In6Co (space group P4/mmm); PBEsol; density of states within about 0.4 eV of the Fermi level: 0.579 states/eV per atom
Mo3W4Ta (space group Pmmm), neutral Mo-on-Ta antisite defect (Mo(Ta)), 32-atom cell; HSE12s; density of states within about 0.4 eV of the Fermi level: 0.345 states/eV per atom
Sn2Ti5 (space group C2/m); r²SCAN+D3(BJ); density of states within about 0.4 eV of the Fermi level: 1.004 states/eV per atom
SnIn8Ca2 (space group Cmmm), Sc substituting for Ca (Sc(Ca)), 1 in 6; optPBE-vdW; density of states within about 0.4 eV of the Fermi level: 0.517 states/eV per atom
NiPdTaTe3, neutral Ta vacancy (V(Ta)) in a sheet, 36-atom cell; PBEsol; density of states within about 0.4 eV of the Fermi level: 0.595 states/eV per atom
Ti2TaCrN3 (space group C2/m); SCAN+rVV10; density of states within about 0.4 eV of the Fermi level: 0.450 states/eV per atom; spin polarisation near the Fermi level: -0.04 %; largest spin moment on one atom: 2.185 μB
SnPtCa (space group P31m), As substituting for Sn (As(Sn)), 1 in 9; HSE06; density of states within about 0.4 eV of the Fermi level: 0.360 states/eV per atom
Ga5AgCa6 (space group Cmmm), neutral Ca vacancy (V(Ca)) (next to 2 Ag and 6 Ga), 36-atom cell; HSE12s; density of states within about 0.4 eV of the Fermi level: 0.431 states/eV per atom